Calculated properties

| Compound | Symmetry | Theory | Remark | Result |
|---|---|---|---|---|
| ZnInGaS$_{4}$ | I-4 | HSE06 | - | ω$_{max}$(Γ) of the simulation cell 350.1 cm^-1 |
| NaLi2Ag3C6 | R32 | PET-OMat-S+D3(BJ) (machine-learned potential) | - | ω$_{max}$(Γ) of the simulation cell 1978 cm^-1; mixing enthalpy with respect to P-6m2 LiAgC$_{2}$ and P-6m2 NaAgC$_{2}$ 1.350 meV atom⁻¹ |
| Nb$_{3}$VRu$_{2}$ | Pm | MACE-MPA-0 (machine-learned potential) | - | ω$_{max}$(Γ) of the simulation cell 275.0 cm^-1; mixing enthalpy with respect to I4/mmm V$_{2}$Ru and I4/mmm Nb$_{2}$Ru 26.03 meV atom⁻¹ |
| FrMnBr$_{3}$ | P6$_{3}$/mmc | HSE06 | not the ground state | ω$_{max}$(Γ) of the simulation cell 219.3 cm^-1; largest on-site spin moment 4.660 μ_B |
| Na2InI3 | Immm | PBEsol | doubtful: it relaxed to a cell whose proportions differ from the given one's by over 8% | ω$_{max}$(Γ) of the simulation cell 145.2 cm^-1 |
| Ge$_{2}$Sn$_{2}$S$_{3}$Se | Pm | PET-OMat-S (machine-learned potential) | doubtful: it relaxed to a cell whose proportions differ from the given one's by over 8% | ω$_{max}$(Γ) of the simulation cell 273.6 cm^-1 |
| ScClI$_{2}$ | Cm | r²SCAN+D3(BJ) | - | ω$_{max}$(Γ) of the simulation cell 430.1 cm^-1 |
| TaW$_{4}$ | P-1 | EAM (force field) | - | ω$_{max}$(Γ) of the simulation cell 224.1 cm^-1 |
| K$_{2}$TlIn$_{3}$Br$_{6}$ | C2 | PBEsol | - | ω$_{max}$(Γ) of the simulation cell 123.2 cm^-1; mixing enthalpy with respect to Immm KTl$_{2}$Br$_{3}$ and Immm KIn$_{2}$Br$_{3}$ 0.092 meV atom⁻¹ |
| CdIn2SiAs2P2 | Fmm2 | HSE06 | - | ω$_{max}$(Γ) of the simulation cell 451.5 cm^-1; mixing enthalpy with respect to I-42m CdIn$_{2}$SiAs$_{4}$ and I-42m CdIn$_{2}$SiP$_{4}$ 6.566 meV atom⁻¹ |
| ScF3 | P-3m1 | PBEsol | - | ω$_{max}$(Γ) of the simulation cell 566.7 cm^-1 |
| Ca2CuBi | Immm | PET-OMat-S (machine-learned potential) | - | ω$_{max}$(Γ) of the simulation cell 176.3 cm^-1 |
| MoW3O12 | Cm | r²SCAN | - | ω$_{max}$(Γ) of the simulation cell 1048 cm^-1 |
| SrPd$_{5}$ | P6/mmm | SevenNet-l3i5 (machine-learned potential) | - | ω$_{max}$(Γ) of the simulation cell 228.1 cm^-1 |
| Co$_{5}$NiPt$_{3}$ | P31m | r²SCAN | doubtful: the result may have an error that comes from the set-up or the analysis | ω$_{max}$(Γ) of the simulation cell 287.1 cm^-1 |
| In$_{2}$AlGaPAs$_{3}$ | Cm | HSE06 | - | ω$_{max}$(Γ) of the simulation cell 388.9 cm^-1; mixing enthalpy with respect to Fmm2 In$_{2}$Al$_{2}$PAs$_{3}$ and Fmm2 In$_{2}$Ga$_{2}$PAs$_{3}$ 0.930 meV atom⁻¹ |
| AlN | P4$_{2}$/mnm | PBEsol | - | ω$_{max}$(Γ) of the simulation cell 806.1 cm^-1 |
| Li$_{3}$GaI$_{4}$ | I4/mmm | PET-OMat-S (machine-learned potential) | - | ω$_{max}$(Γ) of the simulation cell 247.2 cm^-1 |
| Al$_{6}$SbAs$_{5}$ | Cm | PBEsol | - | ω$_{max}$(Γ) of the simulation cell 388.8 cm^-1 |
| Pt4Ni | I4/m | EAM (force field) | - | ω$_{max}$(Γ) of the simulation cell 197.1 cm^-1 |
| Be$_{2}$Zn$_{2}$TeSe$_{3}$ | C2 | HSE06 | - | ω$_{max}$(Γ) of the simulation cell 505.1 cm^-1; mixing enthalpy with respect to I-42d BeZnTe$_{2}$ and I-42d BeZnSe$_{2}$ 19.02 meV atom⁻¹ |
| CuAgGa$_{2}$Br$_{8}$ | C2 | r²SCAN | - | ω$_{max}$(Γ) of the simulation cell 275.7 cm^-1; mixing enthalpy with respect to I-4 CuGaBr$_{4}$ and I-4 AgGaBr$_{4}$ 2.092 meV atom⁻¹ |
| AsP7 | P1 | rVV10 | - | ω$_{max}$(Γ) of the simulation cell 438.0 cm^-1; mixing energy relative to P and As in the Cmce structure 13.95 meV atom⁻¹ |
| Cd$_{2}$AlAsN$_{4}$ | Pmn2$_{1}$ | r²SCAN | - | ω$_{max}$(Γ) of the simulation cell 835.8 cm^-1 |